Computed values

Co2VGa [Fm-3m], (111) surface, ending in half a plane of Ga over Co by r2SCAN => vacuum work function 4.7 eV
ZrO2 [P21/c], Au migration by the interstitial mechanism, monoclinic, charge +3 by HSE06 => migration energy barrier E_m parallel to the (1 0 0) plane 3.52 eV
ordered W0.5Mo0.5S2 [P-6m2, #187], S-on-Mo antisite defect, in the growth that favours it most by r²SCAN+rVV10 with HSE06 band edges (remark: further charges may be stable) => defect formation energy with E_F halfway between the VBM and CBM 3.45 eV
orthorhombic perovskite praseodymium indate, vacancy on the O sublattice, site 8d at 0.2 0.56 0.69 by HSE06 (remark: further charges may be stable; 4f levels left out) => transition level ε(+/2+) measured from the VBM 2.66 eV, transition level ε(+/2+) measured down from the CBM 1.55 eV, transition level ε(0/+) measured from the VBM 2.68 eV, transition level ε(0/+) measured down from the CBM 1.53 eV